Simulation summary

## Heusler Ni2MnSn(110) [Fm-3m, #225], film thickness 6.4 Å
PBE results
D(E) averaged from about 0.2 eV below to about 0.2 eV above E_F: 0.630 states/eV per atom
spin polarization near E_F: -11.82 %
largest single-site spin moment (m_max): 3.734 Bohr magnetons